Computed values

formula	symmetry	theory	mean distance from the As site to its first shell of neighbours [Å]
InB3As4	#8	r²SCAN	2.127
Li3H3As2	#6	r²SCAN	1.522
As4O2S2TeSe	#8	r²SCAN+D3(BJ)	2.034